| Compound | Space group | Case | Method | Remark | Result |
|---|---|---|---|---|---|
| monoclinic HfO2 | P21/c | Pd on Hf's site, net spin 1 μB at charge -1 and 0 μB at charge -2, in a metastable form at charge -1 | HISS | a lower electronic state was found; the carrier changes its orbital on the way; such barriers missed their lab check, and real ones can be far lower | Marcus capture barrier (electron capture at charge -1) 1.24 eV |
| diamond cubic elemental silicon | Fd-3m, no. 227 | C-Cu pair (C(Si)–Cu(i)), net spin moment: 0 μB for charge +1, 1 μB for charge 0 | HISS | one charge is never the lowest (negative U); the pair isn't bound at some charges; such barriers missed their lab check, and real ones can be far lower | Marcus capture barrier (electron capture at charge +1) 0.09 eV |